CdZnS2 in P-3m1 was studied in PBEsol, where its enthalpy of formation equals -0.49 eV/atom.